First-principles data

compound & space group & case & method & remark & energy barrier E_b [eV] \\
\hline
Ir (iridium) & Fm-3m & exchange of a solute Ga atom with a neighboring Ir vacancy, jump vector (0, 0.5, 0.5) in fractional coordinates, jump length 2.72 Å & RPBE & not checked against measurements & 0.33 \\
LaAl2 & Fd-3m & exchange of a host La atom with a neighboring La vacancy, jump vector (0.25, 0.25, 0.25) in fractional coordinates, jump length 3.52 Å & r²SCAN & not checked against measurements & 0.65 \\
Nb (columbium) & Im-3m & exchange of a solute Mo atom with a neighboring Nb vacancy, jump vector (0.5, 0.5, 0.5) in fractional coordinates, jump length 2.86 Å & r²SCAN & not checked against measurements & 0.96 \\
Ru & P63/mmc & jump of one solute Mg atom into a neighboring Ru vacancy, 2.7 Å jump with fractional vector 1, 1, 0 & RPBE & not checked against measurements & 0.72 \\
AlHf & Cmcm & exchange of a host Al atom with a neighboring Al vacancy, jump vector (0, 0, 1) in fractional coordinates, jump length 4.27 Å & PBEsol & not checked against measurements; another atom leaves its site on the way & 5.10 \\
TiSi2 (titanium disilicide) & Fddd & exchange of a host Ti atom with a neighboring Ti vacancy, start-to-end distance 3.19 Å, jump vector (0.25, 0.25, -0.25) in units of the lattice vectors, with the short axis as a, the intermediate as b and the long axis as c & RPBE & not checked against measurements & 3.57 \\
Cu & Fm-3m & jump of one solute In atom into a neighboring Cu vacancy, 2.53 Å jump with fractional vector 0, 0.5, 0.5 & RPBE & not checked against measurements & 0.32 \\
Al (aluminium) & Fm-3m & exchange of a solute Re atom with a neighboring Al vacancy, jump vector (0, 0.5, 0.5) in fractional coordinates, jump length 2.83 Å & RPBE & not checked against measurements; may depend on the cell's size & 2.12 \\